Computed values

Compound & Space group & System & Method & Result & experiment \\
\hline
Pt2SnSi2 & P63/mmc & - & r²SCAN & intrinsic resistivity at 300 K 12 μΩ·cm & - \\
CaBi₂Ta₂O₉ & Cmc2₁ & 300 K & r²SCAN & frequency at which the normalised accumulated lattice thermal conductivity for 100 nm crystallites reaches 50% 111 cm-1; frequency at which the normalised accumulated lattice thermal conductivity for 100 nm crystallites reaches 90% 440 cm-1 & - \\
Ca₆VN₅ & P6₃/mcm & - & r²SCAN & phonon cut-off frequency ν_max 815 cm-1; highest long-wavelength LO phonon frequency ω_LO 815 cm-1; ⟨ω_ph⟩ 296 cm-1; Θ_D from the first moment of the phonon DOS 568 K; maximum phonon gap width Δω_max 210 cm-1; zero-point energy 55.0 meV per atom & - \\
Sr2InNbO6 & P21/c & - & r²SCAN & low-frequency dielectric constant 25 & Sr2InNbO6 (phase not stated): static permittivity = 26 (ceramic, microwave frequency) \\